Computed values

crystal	case	method	result
gaseous AuF	-	PBE0-D3(BJ)	dipole moment of the molecule, μ 4.17 D; energy of the highest occupied molecular orbital -8.32 eV; computed ε_LUMO − ε_HOMO 4.35 eV; zero-point vibrational energy 3.3 kJ mol⁻¹; standard entropy S° at 298 K 242 J/(mol K); calculated harmonic wavenumber of the strongest IR absorption band 549 cm-1
gaseous SiH2(NEt2)2	-	PBE0-D3(BJ)	dipole moment of the molecule, μ 1.05 D; energy of the highest occupied molecular orbital -6.03 eV; computed ε_LUMO − ε_HOMO 5.82 eV; zero-point vibrational energy 778.3 kJ mol⁻¹; standard entropy S° at 298 K 522 J/(mol K); calculated harmonic wavenumber of the strongest IR absorption band 2179 cm-1
gaseous GeMe3Cl	name: chlorotrimethylgermane	ωB97M-V without VV10//ωB97X-D3(BJ)	permanent dipole moment (PDM) 2.87 D
gaseous Mg2(thd)2(dmamp)2	from the crystal with space group P-1, 1 formula unit per primitive cell	rev-vdW-DF2	magnitude of the molecular dipole 0.00 D; average Mg–O bond length 1.992 Å; average Mg–N bond length 2.249 Å; mean bridged Mg-Mg distance 3.036 Å